First-principles data

PET-OMat-S (machine-learned potential) predicts that La6TiNbBi10 [P-31m] has a formation energy of -0.73 eV per atom. MACE-MPA-0 (machine-learned potential) gives Mn2Bi3 [R-3c] a formation energy of 0.17 eV per atom. DFT-HSE06 gives Ti2NiAs [#11] (remark: doubtful: it includes the strain energy of another functional's geometry) a formation energy of -0.77 eV per atom. SevenNet-l3i5 (machine-learned potential) gives CoCu2 [#139] a formation energy of 0.10 eV per atom. DFT-r2SCAN gives Zr3NbGa2C2 [P3m1] a formation energy of -0.80 eV per atom. vdW-DF predicts that Ga7AlP4As4 [#160] (remark: doubtful: it includes the strain energy of another functional's geometry) has a formation energy of -0.38 eV per atom. PET-OMAD-S (machine-learned potential) gives Cd2Ga8Sb8TeS [#6] a formation energy of -0.19 eV per atom. DFT-HSE06 predicts that Ti3Ru2Cu [#123] (remark: doubtful: it includes the strain energy of another functional's geometry) has a formation energy of -0.65 eV per atom. MS-PBEl predicts that Co8Fe4Si3Ge [#123] (remark: doubtful: it includes the strain energy of another functional's geometry) has a formation energy of -0.35 eV per atom. rev-vdW-DF2 predicts that Pt5PdTe6S6 [#8] has a formation energy of -0.35 eV per atom. DFT-HSE06 gives Ba4LiCu2AgAs4 [#8] a formation energy of -0.89 eV per atom. optB88-vdW predicts that ZnAl [#129] (remark: doubtful: it includes the strain energy of another functional's geometry) has a formation energy of 0.04 eV per atom.